First-principles data

| formula | symmetry | method | shear modulus (Hill average) [GPa] | Young's modulus (Hill average) [GPa] | energy of mixing from PNF2 and AsNF2 in the Cmc21 structure [meV/atom] | Poisson's ratio (Hill average) |
|---|---|---|---|---|---|---|
| AsPN₂F₄ | Cm, monoclinic | r2SCAN+D3(BJ) | 6.71 | 17.72 | 7.979 | 0.320 |